Computed values

Formula & Space group & Case & Functional & Remark & K-O bond length (most elongated bond of this type) under a tensile strain of 1% [Å] & K-O bond length (most elongated bond of this type) under a tensile strain of 2.5% [Å] & K-O bond length (most elongated bond of this type) under a tensile strain of 5% [Å] & K-O bond length (most elongated bond of this type) under a tensile strain of 7.5% [Å] & K-O bond length (most elongated bond of this type) under a tensile strain of 10% [Å] & K-O bond length (most elongated bond of this type) under a tensile strain of 12.5% [Å] \\
\hline
KTO (KTaO3) & No. 221 & cubic perovskite structure, stretched along [110] with the remaining stresses relaxed to zero & r²SCAN & run without spin, though a magnetic state lies lower at the highest stress; past the first instability in r2SCAN & 2.850 & 2.892 & 2.963 & 3.033 & 3.104 & 3.174 \\